Calculated properties

The reaction O-H* + RuCp2 → O-Ru(C5H5)* + CpH (RuCp2 = bis(cyclopentadienyl)ruthenium) at a full inhibitor layer of bis(dimethylamino)dimethylsilane (bound by SiMe2(NMe2)2 + H* → SiC4H12N* + C2H7N; 2.1 per nm²), less one molecule per cell, on amorphous SiO<sub>2</sub> with 4.1×10¹⁴ OH/cm² (A = 1.45 nm² per cell) was studied in r2SCAN+rVV10 (remark: one patch of a glass that a learned potential made; the reference layer relaxed to a lower form; the slab has a lower form), where its Bader charge on the reacting O atom in the transition state equals -1.47 e, its Bader charge on the reacting H atom in the transition state equals 0.47 e, its Bader charge on the reacting Ru atom in the transition state equals 0.78 e and its Bader charge on the reacting C atom in the transition state equals -0.18 e.
Within PBEsol, Ni substituting for Si at the (111) twin boundary in MnP-type NiSi (0.88 solute atoms per nm²) (remark: not checked against measurements) is found to have a segregation energy from the same sort of site in bulk NiSi (negative if bound) at the most stable site of -1.10 eV.
Within PBEsol, interstitial K in 4H-SiC (P63mc) (in the lowest form on its migration path) (remark: depends on the cell's size; not checked against measurements) is found to have a lowest principal value of the elastic dipole tensor for q = +1, E<sub>F</sub> = E<sub>VBM</sub> (positive = expansive) of 16.8 eV, a second-largest principal value of the elastic dipole tensor P<sub>ij</sub> at q = +1 with the Fermi level at the valence band edge (positive sign for expansion) of 16.8 eV and a maximum eigenvalue of the elastic dipole tensor P<sub>ij</sub> for q = +1 and E<sub>F</sub> = E<sub>VBM</sub> (positive = expansive) of 47.0 eV.
the reaction Ru(acac)3* → Ru(CH3C(O)CC(CH3)O)(acac)2* + H* on Ru/Si-terminated CsCl-type RuSi(110) (acac: acetylacetonate) was studied in harmonic transition-state theory on RPBE//rev-vdW-DF2 (remark: the barrier may be too low, as DFT didn't follow the whole path; the reactant is unbound in this method, so this means little), where its lg(k<sub>fwd</sub>/s⁻¹) at 200 °C equals 5.8, its lg(k<sub>fwd</sub>/s⁻¹) at 300 °C equals 7.3 and its lg(k<sub>fwd</sub>/s⁻¹) at 400 °C equals 8.3.
Hf<sub>0.5</sub>Zr<sub>0.5</sub>O<sub>2</sub> in the tetragonal P42/nmc structure with Sc replacing 6.25% of the cations, charge-balanced by vacancies on 1.56% of the O sites (on a (001) polar-phase template at 0% epitaxial strain, in its own energetically favored orientation, one Hf<sub>15</sub>Zr<sub>15</sub>Sc<sub>2</sub>O<sub>63</sub> quasirandom configuration) was studied in HSE06 on r2SCAN+rVV10 geometries (remark: the same calculation in r2SCAN+rVV10 missed its lab check), where its ΔE relative to the polar Pca2_1 film equals 42.6 meV per formula unit.
Within ωB97X-D3(BJ), gaseous SeMe (name: methylselenium) is found to have a Hirshfeld charge of the selenium atom of -0.02 e, a Hirshfeld charge on the CH₃ ligand of 0.02 e, a Hirshfeld spin population on the Se atom of 0.93 and a methyl Hirshfeld spin population of 0.07.
Mg and Hf co-doped wurtzite AlN (16.7% and 16.7% of cation sites, respectively) (zero stress, one Al<sub>32</sub>Mg<sub>8</sub>Hf<sub>8</sub>N<sub>48</sub> SQS supercell, coherent switching path through the planar layered-hexagonal structure) was studied in PBEsol (remark: the same calculation in r2SCAN+rVV10 missed its lab check; real films switch at far lower fields), where its theoretical intrinsic coercivity from the steepest slope of the polarization-reversal path, forward equals 11.8 MV/cm and its intrinsic coercive field for backward switching, from the steepest slope of the energy path equals 11.6 MV/cm.
AlH2I adsorbed on Al-terminated θ-CuAl2(001) was studied in optB88-vdW//rev-vdW-DF2 (remark: the same calculation in rev-vdW-DF2 missed its lab check), where its energy of adsorption (negative = exothermic) equals -1.89 eV and its formation energy with Al(s), HI(g) and H<sub>2</sub>(g) as reference states equals -2.14 eV.